First-principles data

[r2SCAN+rVV10] Cs7AsTe2 in Cm, (010) surface (remark: the crystal distorts in a learned potential): semi-local DFT ionization potential (IP) = 1.86 eV, E_vac − E_CBM (semilocal DFT) = 1.26 eV
[r2SCAN+rVV10] Sr-åkermanite (Sr2MgSi2O7) in P-421m, (001) surface, atoms: as cut: semi-local DFT ionization potential (IP) = 1.44 eV, E_vac − E_CBM (semilocal DFT) = -3.77 eV
[r2SCAN] (001) CaFe2O4-type magnesium aluminate surface, against: GaN: semi-local DFT ionization potential (IP) = 7.68 eV, E_vac − E_CBM (semilocal DFT) = 1.40 eV
[r2SCAN] Rb4BaSrTh2O8 in C2/m, (221) surface: semi-local DFT ionization potential (IP) = 3.36 eV, E_vac − E_CBM (semilocal DFT) = -0.05 eV
[r2SCAN] Al2Te3 in I-42d, (001) surface: semi-local DFT ionization potential (IP) = 5.80 eV, E_vac − E_CBM (semilocal DFT) = 3.10 eV
[r2SCAN+rVV10] (001) ScCuBaRaO3Te surface in P4/nmm, no. 129: semi-local DFT ionization potential (IP) = 1.67 eV, E_vac − E_CBM (semilocal DFT) = 0.24 eV
[r2SCAN+rVV10] (010) TlGa2B3O9 surface in Cc, no. 9 (remark: a learned potential puts a cut that couldn't be used 0.24 J/m² lower): semi-local DFT ionization potential (IP) = 7.89 eV, E_vac − E_CBM (semilocal DFT) = 4.88 eV
[r2SCAN+rVV10] AlB3O6 in C2/m, (201) surface (remark: the crystal distorts in a learned potential): semi-local DFT ionization potential (IP) = 7.75 eV, E_vac − E_CBM (semilocal DFT) = 1.94 eV
[r2SCAN] (001) Sr3ONF surface in Pnma, no. 62: semi-local DFT ionization potential (IP) = 2.71 eV, E_vac − E_CBM (semilocal DFT) = 0.47 eV
[r2SCAN+rVV10] (001) CuSrF4 surface in Pnma, no. 62: semi-local DFT ionization potential (IP) = 6.17 eV, E_vac − E_CBM (semilocal DFT) = 4.99 eV
[r2SCAN+rVV10] (110) AlGeSbO6 surface in P4_2nm, no. 102: semi-local DFT ionization potential (IP) = 8.32 eV, E_vac − E_CBM (semilocal DFT) = 5.50 eV
[r2SCAN+rVV10] Cd3(SH)S2Cl in C2/c, (001) surface (remark: about 1.0 eV less on a face of like energy): semi-local DFT ionization potential (IP) = 7.30 eV, E_vac − E_CBM (semilocal DFT) = 5.20 eV
[r2SCAN+rVV10] (100) Al2LiSbTe2 surface in I-4m2, no. 119: semi-local DFT ionization potential (IP) = 5.36 eV, E_vac − E_CBM (semilocal DFT) = 3.74 eV
[r2SCAN+rVV10] (100) Pt4Br7F9 surface in P1, no. 1 (remark: from the mean of two unlike faces): semi-local DFT ionization potential (IP) = 7.95 eV, E_vac − E_CBM (semilocal DFT) = 6.46 eV
[r2SCAN+rVV10] (001) W2Ti9O24 surface in C2, no. 5: semi-local DFT ionization potential (IP) = 8.93 eV, E_vac − E_CBM (semilocal DFT) = 7.44 eV
[r2SCAN+D3] (001) ZnMg2Rb3As3 surface in Pmmn, no. 59: semi-local DFT ionization potential (IP) = 1.53 eV, E_vac − E_CBM (semilocal DFT) = 0.16 eV
[r2SCAN+rVV10] Ge3Mo2O12 in P21/c, (100) surface: semi-local DFT ionization potential (IP) = 8.03 eV, E_vac − E_CBM (semilocal DFT) = 6.68 eV
[r2SCAN] (100) RbNb3O9 surface in C2/m, no. 12: semi-local DFT ionization potential (IP) = 4.72 eV, E_vac − E_CBM (semilocal DFT) = 2.18 eV
[r2SCAN+rVV10] (011) weberite-type TaLa3O7 surface, against: InP: semi-local DFT ionization potential (IP) = 5.99 eV, E_vac − E_CBM (semilocal DFT) = 1.84 eV
[r2SCAN+rVV10] (001) AlSr2O3I surface in P4/nmm, no. 129: semi-local DFT ionization potential (IP) = 6.33 eV, E_vac − E_CBM (semilocal DFT) = 2.91 eV
[r2SCAN+rVV10] (301) Sn9PbO20 surface in P2/m, no. 10, against: water: semi-local DFT ionization potential (IP) = 8.12 eV, E_vac − E_CBM (semilocal DFT) = 6.73 eV
[r2SCAN+rVV10] (100) PbF3 surface in Pmn2_1, no. 31: semi-local DFT ionization potential (IP) = 8.72 eV, E_vac − E_CBM (semilocal DFT) = 6.47 eV
[r2SCAN+rVV10] indium arsenate (InAsO4) in Cmcm, no. 63, (112) slab: semi-local DFT ionization potential (IP) = 7.93 eV, E_vac − E_CBM (semilocal DFT) = 5.58 eV
[r2SCAN+rVV10] (311) BaTeCl surface in Cmce, no. 64: semi-local DFT ionization potential (IP) = 4.12 eV, E_vac − E_CBM (semilocal DFT) = 3.03 eV
[r2SCAN+rVV10] (110) Ge7SiO16 surface in Cmmm, no. 65 (remark: about 0.3 eV less on a face of like energy): semi-local DFT ionization potential (IP) = 8.62 eV, E_vac − E_CBM (semilocal DFT) = 5.77 eV
[r2SCAN+rVV10] (11-20) MgGeTeO6 surface in P-31c, no. 163: semi-local DFT ionization potential (IP) = 8.80 eV, E_vac − E_CBM (semilocal DFT) = 5.25 eV
[r2SCAN+rVV10] gallium selenate (Ga2(SeO4)3) in R-3, no. 148, (01-12) slab: semi-local DFT ionization potential (IP) = 9.54 eV, E_vac − E_CBM (semilocal DFT) = 5.87 eV
[r2SCAN+rVV10] (01-12) SnCaF6 surface in R-3, no. 148, atoms: as cut, against: CdTe: semi-local DFT ionization potential (IP) = 10.85 eV, E_vac − E_CBM (semilocal DFT) = 4.49 eV, conduction band offset relative to CdTe (semilocal DFT) = -0.16 eV, semilocal valence band offset (hole barrier) from CdTe = 5.35 eV, lower of the electron and hole injection barriers from CdTe in non-hybrid DFT = -0.16 eV
[r2SCAN] Sc2HfO5 in Cmcm, (110) surface, against: GaAs: semi-local DFT ionization potential (IP) = 6.61 eV, E_vac − E_CBM (semilocal DFT) = 1.29 eV
[r2SCAN+rVV10] (0001) ilmenite-type lithium metaarsenate surface in R-3, no. 148, against: InP: semi-local DFT ionization potential (IP) = 6.69 eV, E_vac − E_CBM (semilocal DFT) = 2.10 eV
[r2SCAN+rVV10] (10-14) Cu2LuDyO4 surface in R-3m, no. 166, against: GaAs (remark: 4f levels left out): semi-local DFT ionization potential (IP) = 4.73 eV, E_vac − E_CBM (semilocal DFT) = 1.98 eV
[r2SCAN+rVV10] (100) La2Te2O7 surface in Fd-3m, no. 227 (remark: a learned potential puts a cut that couldn't be used 0.17 J/m² lower; the crystal distorts in a learned potential): semi-local DFT ionization potential (IP) = 3.42 eV, E_vac − E_CBM (semilocal DFT) = 1.68 eV